Ga₂O₃ in the amorphous phase, O atom (bonded to 3 Ga at 1.81 to 1.96 Å), non-defective cell, melt-quench realization 1 | LAK on r2SCAN geometries (remark: such values missed their lab check; a learned potential made the glass) | ¹⁷O quadrupole coupling C_Q (eQV_zz/h): 5.64 MHz
InGaZnO₄ in the amorphous phase, O atom (bonded to 1 In, 1 Ga and 2 Zn; to 2 In and 2 Zn without the defect; 3.71 Å from the defect) at an O vacancy holding one H (charge -1; as H on metal; the missing O was bonded to 2 In, 1 Ga and 1 Zn; nearest metals In at 2.1 Å, Ga at 2.1 Å, Zn at 2.2 Å, In at 2.3 Å and Zn at 3.3 Å) | LAK on r2SCAN geometries (remark: such values missed their lab check; a learned potential made the glass; it may ionize in a larger cell; metals trap two of the electrons, and in HSE06 such forms are almost never as stable as charge +1) | ¹⁷O quadrupole coupling C_Q (eQV_zz/h): -1.86 MHz
amorphous 1:3:2 indium-gallium-zinc oxide, O atom (bonded to 1 In and 2 Ga; 3.17 Å from the defect) at interstitial H (charge +1; as a hydroxyl; nearest metals Zn at 2.5 Å, In at 2.7 Å, Zn at 2.8 Å, Ga at 3.0 Å and Zn at 3.0 Å) | LAK on r2SCAN geometries (remark: such values missed their lab check; a learned potential made the glass) | ¹⁷O quadrupole coupling C_Q (eQV_zz/h): 4.87 MHz
amorphous 3:1:1 indium-gallium-zinc oxide, O atom (bonded to 1 In and 3 Zn at 1.92 to 2.14 Å), non-defective cell, melt-quench realization 1 | r2SCAN with semicore states (remark: such values missed their lab check; a learned potential made the glass) | ¹⁷O quadrupole coupling C_Q (eQV_zz/h): 0.92 MHz
amorphous In-Ga-Zn oxide (In:Ga:Zn = 2:1:1), O atom (bonded to 2 Ga and 1 Zn at 1.89 to 1.93 Å), defect-free, quenched sample 6 | r2SCAN with semicore states (remark: such values missed their lab check; a learned potential made the glass) | ¹⁷O quadrupole coupling C_Q (eQV_zz/h): 4.87 MHz
amorphous 1:1:2 indium-gallium-zinc oxide, O atom (bonded to 1 Ga and 3 Zn; 3.52 Å from the defect) at an O vacancy (charge +2; the missing O was bonded to 1 In, 1 Ga and 2 Zn; nearest metals Zn at 1.8 Å, In at 2.3 Å, Zn at 2.5 Å, Zn at 3.0 Å and Ga at 3.1 Å) | LAK on r2SCAN geometries (remark: such values missed their lab check; a learned potential made the glass; includes a lasting rearrangement of the glass) | ¹⁷O quadrupole coupling C_Q (eQV_zz/h): -2.55 MHz
amorphous In-Ga-Zn oxide (In:Ga:Zn = 3:1:2), O atom (bonded to 2 In, 1 Ga and 1 Zn; 3.04 Å from the defect) at interstitial H (charge -1; as H on metal; nearest metals In at 1.8 Å, In at 2.1 Å, Zn at 2.6 Å, Ga at 3.1 Å and In at 3.2 Å) | HSE06 on r2SCAN geometries (remark: such values missed their lab check; a learned potential made the glass; usually not the lowest form at this charge) | ¹⁷O quadrupole coupling C_Q (eQV_zz/h): 3.98 MHz